DFT results

| Formula | Method | Remark | Nearest-neighbour distance to Cu at the saddle point for the most facile hop [Å] | Height h at the TS of the most favorable hop, above the top atom of the clean surface [Å] | Bader charge at the transition state for the most favourable hop [e] | Adatom local spin magnetic moment, magnitude, by Hirshfeld analysis at the saddle of the minimum-barrier hop [Bohr magnetons] |
|---|---|---|---|---|---|---|
| a single Cu adatom on Cu(111) with Zr in a quarter of its top layer | r²SCAN+rVV10 | the added element's arrangement is assumed | 2.27 | 1.51 | -0.40 | 0.00 |